DFT results

Crystal & Symmetry & Theory & min. optical phonon freq. at Γ (imag. as negative) [1/cm] \\
\hline
MgTi3Ir2NiIn2 & Amm2 & GGA-PBEsol & 73.53 \\
C$_{12}$H$_{32}$N$_2$S$_9$ & #5 & rVV10 & 30.27 \\
TaW$_7$ & #71 & PET-MAD-S 1.6 (machine-learned potential) & 91.44 \\
Sc2In2As3F3 & C2 & PET-MAD-S 1.6+D3(BJ) (machine-learned potential) & 49.79 \\